First-principles data

## low-density a-InGaZnO₄ model with ρ = 5.24 g·cm⁻³, metal with a share of the trapped electrons at an O vacancy (charge 0)
LAK ΔSCF on r2SCAN geometries results
remark: not checked against measurements; a learned potential made the glass; some sites aren't minima in HSE06; some sites include a lasting rearrangement of the glass
Zn 2p chemical shift with respect to the average Zn 2p binding energy in the defect-free film, highest of 15 sites where that atom is zinc: 0.72 eV
1σ spread of the Zn 2p core-level binding-energy shift over 15 sites where that atom is Zn: 0.37 eV
mean shift in Zn 2p core-electron binding energy (ΔCEBE) across the 6 sites whose first coordination shell is 2 O, measured from the Zn average in the defect-free film: 0.35 eV
mean shift in Zn 2p core-electron binding energy (ΔCEBE) across the 8 sites whose first coordination shell is 3 O, measured from the Zn average in the defect-free film: -0.10 eV